Calculations on Na2Mg2F7 (Fd-3m) with r²SCAN yield a F 2p contribution to N(E_F) in states per eV per F atom of 1.68.
Calculations on Ti8Co2Bi (No. 12) with r²SCAN yield a Ti 3d contribution to N(E_F) in states per eV per Ti atom of 0.84, a Co 3d contribution to N(E_F) in states per eV per Co atom of 0.49, a Bi 6s contribution to N(E_F) in states per eV per Bi atom of 0.016 and a Bi 6p contribution to N(E_F) in states per eV per Bi atom of 0.13.
Calculations on AgCuPtO4 (No. 74) with r2SCAN+U yield an Ag 4d contribution to N(E_F) in states per eV per Ag atom of 0.35, a Cu 3d contribution to N(E_F) in states per eV per Cu atom of 0.12, a Pt 5d contribution to N(E_F) in states per eV per Pt atom of 0.40 and an O 2p contribution to N(E_F) in states per eV per O atom of 0.28.
With r2SCAN+rVV10, we obtain for BaMo6Te6 (No. 174) a Ba 5d contribution to N(E_F) in states per eV per Ba atom of 0.15, a Mo 4d contribution to N(E_F) in states per eV per Mo atom of 0.24, a Te 5s contribution to N(E_F) in states per eV per Te atom of 0.001 and a Te 5p contribution to N(E_F) in states per eV per Te atom of 0.046.
With r²SCAN, we obtain for HfTiSi2 (P21/m) a Hf 5d contribution to N(E_F) in states per eV per Hf atom of 0.28, a Ti 3d contribution to N(E_F) in states per eV per Ti atom of 0.46 and a Si 3p contribution to N(E_F) in states per eV per Si atom of 0.049.
Calculations on Ba2Pt3Zn5 (Ibam) with r²SCAN yield a Ba 5d contribution to N(E_F) in states per eV per Ba atom of 0.47, a Pt 5d contribution to N(E_F) in states per eV per Pt atom of 0.18 and a Zn 3d contribution to N(E_F) in states per eV per Zn atom of 0.007.
Calculations on Tl2InUS4 (P2/m) with r2SCAN+rVV10 yield a Tl 6s contribution to N(E_F) in states per eV per Tl atom of 0.006, a Tl 6p contribution to N(E_F) in states per eV per Tl atom of 0.13, an In 5s contribution to N(E_F) in states per eV per In atom of 0.38, an In 5p contribution to N(E_F) in states per eV per In atom of 0.017, a U 6d contribution to N(E_F) in states per eV per U atom of 0.33 and a U 5f contribution to N(E_F) in states per eV per U atom of 0.56.
Calculations on Ru5Ga6 (No. 71) with r²SCAN yield a Ru 4d contribution to N(E_F) in states per eV per Ru atom of 1.16, a Ga 4s contribution to N(E_F) in states per eV per Ga atom of 0.013 and a Ga 4p contribution to N(E_F) in states per eV per Ga atom of 0.15.
Calculations on La7Zn3N2 (No. 65) with r²SCAN yield a La 5d contribution to N(E_F) in states per eV per La atom of 0.83, a La 4f contribution to N(E_F) in states per eV per La atom of 0.080, a Zn 3d contribution to N(E_F) in states per eV per Zn atom of 0.011 and a N 2p contribution to N(E_F) in states per eV per N atom of 0.041.
Calculations on Sc3PdCu2 (No. 164) with r²SCAN yield a Sc 3d contribution to N(E_F) in states per eV per Sc atom of 0.75, a Pd 4d contribution to N(E_F) in states per eV per Pd atom of 0.17 and a Cu 3d contribution to N(E_F) in states per eV per Cu atom of 0.11.
Calculations on TlCrBr2F (No. 123) with r2SCAN+U+rVV10 yield a Tl 6s contribution to N(E_F) in states per eV per Tl atom of 0.001, a Tl 6p contribution to N(E_F) in states per eV per Tl atom of 0.001, a Cr 3d contribution to N(E_F) in states per eV per Cr atom of 0.26, a Br 4p contribution to N(E_F) in states per eV per Br atom of 0.047 and a F 2p contribution to N(E_F) in states per eV per F atom of 0.006.
With r2SCAN+rVV10, we obtain for AgSe4 (P21/c) an Ag 4d contribution to N(E_F) in states per eV per Ag atom of 0.076 and a Se 4p contribution to N(E_F) in states per eV per Se atom of 0.25.